DFT results

rSCAN predicts that tetragonal NbNi2Al (P4/mmm, #123) has a density of states within about 0.2 eV of the Fermi level of 0.653 states/eV per atom.
HSE03 gives monoclinic Co3Pt2Cu2 (C2/m, #12) a density of states within about 0.2 eV of the Fermi level of 0.353 states/eV per atom, a spin polarisation near the Fermi level of -39.08 % and a largest spin moment on one atom of 2.213 μB.
r2SCAN+D3(BJ) gives trigonal Sn3S2Te4 (P3m1, #156) (under uniaxial strain of +1.5% in the [11-20] direction) a density of states within about 0.2 eV of the Fermi level of 0.202 states/eV per atom and a uniaxial stress, positive in tension of 0.875 GPa.
PBEsol+SOC predicts that CoIr (P3m1) has a density of states within about 0.2 eV of the Fermi level of 1.088 states/eV per atom, a largest spin moment on one atom of 1.588 μB and a largest orbital moment on one atom, in size of 0.087 μB.
vdW-DF3-opt1 predicts that Co3Ni3Ge2Si2 (Cm) has a density of states within about 0.2 eV of the Fermi level of 0.752 states/eV per atom.
LDA (VWN) predicts that rhombohedral IrSn (R-3m, #166) has a density of states within about 0.2 eV of the Fermi level of 0.616 states/eV per atom and a mean Fermi velocity of 5.350 10⁵ m/s.
r2SCAN gives rhombohedral Pt2Cu3Ag2 (R3m, #160) a density of states within about 0.2 eV of the Fermi level of 0.337 states/eV per atom.
r2SCAN+D3(BJ) predicts that tetragonal SrAg2Si2 (I4/mmm, #139) (under biaxial strain of +2% in the (001) plane, other dimensions fixed) has a density of states within about 0.2 eV of the Fermi level of 0.306 states/eV per atom.
PBEsol gives PtNi7 (P-6m2) (+2.4% biaxial strain in the (0001) plane, other dimensions held) a density of states within about 0.2 eV of the Fermi level of 2.019 states/eV per atom, a spin polarisation near the Fermi level of -80.88 %, a largest spin moment on one atom of 0.727 μB and a mean in-plane stress, positive in tension of 11.32 GPa.
LAK gives tetragonal TaFe6Cd (P4/mmm, #123) (constrained to the TaFe6Ga lattice) a density of states within about 0.2 eV of the Fermi level of 0.471 states/eV per atom, a spin polarisation near the Fermi level of -65.97 % and a largest spin moment on one atom of 2.522 μB.
r2SCAN+SOC predicts that Rh4Cu2In2BC (I4/mmm) has a density of states within about 0.2 eV of the Fermi level of 0.310 states/eV per atom.
PBEsol predicts that tetragonal Ce2Co2TiGeH2 (P4mm, #99) has a density of states within about 0.2 eV of the Fermi level of 1.480 states/eV per atom, a spin polarisation near the Fermi level of 2.04 % and a largest spin moment on one atom of 0.231 μB.
HSE06 predicts that rhombohedral CuGePSe (R3m, #160) (under biaxial strain of +1.5% in the (10-10) plane, other dimensions fixed) has a density of states within about 0.2 eV of the Fermi level of 0.037 states/eV per atom.
HSE06 predicts that orthorhombic W2CoAg (Pmm2, #25) has a density of states within about 0.2 eV of the Fermi level of 0.502 states/eV per atom and a mean Fermi velocity of 5.467 10⁵ m/s.
TM gives tetragonal RhPd (I41/amd, #141) (under uniaxial strain of +2% in the [001] direction) a density of states within about 0.2 eV of the Fermi level of 1.724 states/eV per atom, a mean Fermi velocity of 2.999 10⁵ m/s, an energy relative to the unstrained cell of 3.470 meV/atom and a uniaxial stress, positive in tension of 4.158 GPa.
r2SCAN predicts that Ta2AlC MAX phase (P63/mmc, #194) (at p = 10 GPa) has a density of states within about 0.2 eV of the Fermi level of 0.291 states/eV per atom.
SOGGA11 predicts that hexagonal Hf6ZnBi2 (P-62m, #189) has a density of states within about 0.2 eV of the Fermi level of 0.490 states/eV per atom.
PBEsol predicts that monoclinic Lu6Te2S (C2/m, #12) has a density of states within about 0.2 eV of the Fermi level of 1.061 states/eV per atom.
BEEF-vdW gives cubic Mg2Sc6O (Fm-3m, #225) (-1.2% biaxial strain parallel to (001)) a density of states within about 0.2 eV of the Fermi level of 1.077 states/eV per atom, an energy relative to the unstrained cell of 2.069 meV/atom and a mean in-plane stress, positive in tension of -1.309 GPa.
LDA gives Ti4C2SnPb (P2/m) a density of states within about 0.2 eV of the Fermi level of 0.615 states/eV per atom.
r2SCAN gives monoclinic Pd2AgSn6 (C2/m, #12) a density of states within about 0.2 eV of the Fermi level of 0.365 states/eV per atom.
LDA (VWN) gives tetragonal dimolybdenum nitride (strained +3.6% in shear between [110] and [001]) a density of states within about 0.2 eV of the Fermi level of 0.699 states/eV per atom.
WC+SOC predicts that tetragonal CaRuCuSi2 (I-4m2, #119) (-1% biaxial strain parallel to (001)) has a density of states within about 0.2 eV of the Fermi level of 0.546 states/eV per atom.
HISS predicts that trigonal NiAgPd2In2 (P3m1, #156) (+1% biaxial strain parallel to (11-20)) has a density of states within about 0.2 eV of the Fermi level of 0.302 states/eV per atom, an energy relative to the unstrained cell of 1.459 meV/atom and a mean in-plane stress, positive in tension of 1.604 GPa.